GaNb4S8 (F-43m) by AM05 => spin moment of Nb 0.00 μB
A15 triniobium aluminide (Pm-3n) by OFR2 => spin moment of Nb 0.00 μB
cubic Laves phase NbCr2 by rev-vdW-DF2 => spin moment of Nb 0.00 μB, spin moment of Cr 0.00 μB
NbMn2 (P63/mmc) by LAK => spin moment of Nb 0.09 μB, spin moment of Mn 3.50 μB